Compound & System & Functional & Result \\
\hline
entrance-channel complex of the gas-phase TaH$_{2}$(CH$_{3}$O)$_{3}$ + BH$_{3}$ → TaH$_{3}$(CH$_{3}$O)$_{2}$ + BH$_{2}$OCH$_{3}$ exchange reaction & singlet & ωB97X-D3(BJ) & Ta-O bond length (bond that breaks during the reaction) 1.89 Å; MBO(Ta–O) for the bond broken during the reaction 1.15; B-H bond length (bond that breaks during the reaction) 1.29 Å; MBO(B–H) for the bond broken during the reaction 0.54; Ta–H distance (bond formed in the reaction) 1.97 Å; MBO of the Ta–H bond that forms in the reaction 0.38 \\
gas-phase conversion of Ta(OH)Cl$_{4}$ to Ta(OH)$_{2}$Cl$_{3}$ via protonolysis by H$_{2}$O with release of HCl & - & ωB97X-D3(BJ) & r_Ta–O (new bond in product 1) 1.85 Å; first-product Mayer bond order for the newly created Ta–O bond 1.21; Hirshfeld partial charge on the Ta atom of the first product 0.73 e; length of the new hydrogen–chlorine bond in the second reaction product 1.28 Å; Mayer bond order of the second product's new hydrogen–chlorine bond 0.99 \\
saddle point for breaking the Ta-O bond of the TaO(OH)$_{2}$-OTaO(OH)$_{2}$ cluster (Ta$_{2}$O$_{5}$ model) by the OH⁻ anion in water & 6 further explicit waters, etchant at 1 mol/L, hydrolysis; at this point: Ta-O breaks & B3LYP-D4/C-PCM & Ta-O bond distance (bond to the leaving group) 3.096 Å; imaginary-mode frequency ν$_{i}$ (magnitude) 44 cm⁻¹ \\
gas-phase protolysis Ta((CH3)3CN)(N(CH3)2)3 + CH3CH(CH3)OH → Ta(CH3CH(CH3)O)((CH3)3CN)(N(CH3)2)2 + HN(CH3)2 & - & ωB97X-D3(BJ) & r_Ta–O (new bond in product 1) 1.92 Å; first-product Mayer bond order for the newly created Ta–O bond 1.03; Hirshfeld partial charge on the Ta atom of the first product 0.69 e; length of the new hydrogen–nitrogen bond in the second reaction product 1.01 Å; Mayer bond order of the second product's new hydrogen–nitrogen bond 0.98 \\